vdW-DF-C09 predicts that a (100)-oriented surface of CoPt2Cu in I4/mmm, #139 (film thickness 5.7 Å) has a N(E) within ~0.2 eV of EF of 1.541 states/eV per atom, a spin polarization P close to the Fermi level of -64.42 % and a maximum atom-resolved spin moment of 2.072 Bohr magnetons.
rVV10 predicts that a (001) film of BaCaSn (about 10 Å thick) has an electron affinity (EA) of 2.48 eV.
HSE06 hybrid DFT predicts that a (11-20)-oriented surface of Cr2C in R-3m, #166 (film thickness 4.1 Å) has a N(E) within ~0.2 eV of EF of 0.555 states/eV per atom.
GGA-PBEsol gives the (100) surface of HfIrGe in Pnma (6.5 Å film) a surface energy of 2.15 J/m^2.
GGA-PBEsol predicts that MgCdHf2Ti2O10 in Cm has an absorption edge at α = 10 μm⁻¹ of 3.477 eV, a R(589 nm) of 15.98 %, a refractive index at 589 nm of 2.332, a k (589 nm) of 0.000, a refractive index at 193 nm of 2.256 and a k (193 nm) of 1.248.
In the lab, Ta2Ge (phase not stated) shows a band gap of 0 eV (a metal, no gap). r2SCAN meta-GGA gives Ta2Ge in I4/mcm a calculated energy band gap of 0.00 eV.
HSE06 hybrid DFT gives P substituting for S (site 2 of 2) in Y4GaAsS2 in P2/m, #10 (1 out of 8) a ΔE_sub of 0.92 eV.
PET-OMat-S (machine-learned potential) predicts that a neutral vacancy on the Co sublattice (next to 4 Al and 4 Ti) in Ti2Co3Al in P4/mmm, #123 (24-atom host supercell, chemical potentials taken from the elemental phases) has a defect formation enthalpy ΔHf of 1.56 eV.
HSE06 hybrid DFT gives the (100) surface of AuAg8 in I4/mmm (12.9 Å film) an E_vac − EF of 4.05 eV.
r2SCAN meta-GGA gives SrRu2Ge2 in I4/mmm a N(E) within ~0.2 eV of EF of 0.397 states/eV per atom.
r2SCAN meta-GGA gives a (001)-oriented surface of Sc2ZrN3 in Immm, #71 (film thickness 4.8 Å) an average distance from each atom to its closest neighbor of 2.202 Å, a slab thickness between the outermost nuclei of 3.058 Å and a shortest interatomic contact of 2.189 Å.
PET-OMAD-S (machine-learned potential) gives a neutral vacancy on the Zn sublattice (site 5 of 5) in La2Zn7Ga in P-4m2, #115 (30-atom host supercell, chemical potentials taken from the elemental phases) a defect formation enthalpy ΔHf of 0.96 eV.
GGA-PBEsol predicts that Nb substituting for Mo in MoAgCl6 in R-3, #148 (1 out of 4) has a N(E) within ~0.4 eV of EF of 0.395 states/eV per atom, a spin polarization P close to the Fermi level of 68.86 %, a total magnetic moment per cell of 2.998 Bohr magnetons and a maximum atom-resolved spin moment of 0.838 Bohr magnetons.
HSEsol predicts that β-UCdO4 has a calculated energy band gap of 3.91 eV.
SevenNet-l3i5 (machine-learned potential) gives a neutral vacancy on the Rh sublattice (next to 2 Ni and 10 Rh) in Rh7Ni in Fm-3m, #225 (supercell of 32 atoms, under nickel-rich conditions) a defect formation enthalpy ΔHf of 0.94 eV.
GGA-PBEsol predicts that Li2NiCu9 in P-3m1 has a heat of formation of -0.01 eV atom⁻¹.
HSE06 hybrid DFT gives a (11-20)-oriented surface of In2Al3P3Sb2 in R3m, #160 (film thickness 4.2 Å) a calculated minimum direct band gap of 2.410 eV.
DFT-LDA gives ZrIBr2 in Cmcm (remark: doubtful: it includes the strain energy of another functional's geometry) a heat of formation of -1.60 eV atom⁻¹.
HSE06 hybrid DFT predicts that Mo substituting for Zr (site 3 of 3) in Zr5C3N2 in C2/m, #12 (1 out of 15) has a N(E) within ~0.4 eV of EF of 0.198 states/eV per atom.
r2SCAN meta-GGA predicts that Mn2TiSe4 in P1, #1 has a N(E) within ~0.4 eV of EF of 0.353 states/eV per atom, a spin polarization P close to the Fermi level of 71.63 % and a maximum atom-resolved spin moment of 4.430 Bohr magnetons.
r2SCAN+SOC predicts that Ti4Hf3C3N4 in I4mm, #107 (remark: doubtful: it includes the strain energy of another functional's geometry) has a heat of formation of -1.55 eV atom⁻¹.
PBEsol+D3 gives Bi substituting for Ga in Ga2Se2Te in I41md, #109 (1 out of 16) (remark: doubtful: it includes the strain energy of another functional's geometry) a ΔE_sub of 1.64 eV.
r2SCAN meta-GGA gives BaSr2Ga2Si2 in Immm, #71 a N(E) within ~0.2 eV of EF of 0.295 states/eV per atom.
In the lab, bulk Pd5Te (phase not stated) shows a band gap of 0 eV (a metal, no gap). r2SCAN meta-GGA predicts that the (010) surface of Pd5Te in C2/m (4.0 Å film) has a calculated energy band gap of 0.00 eV.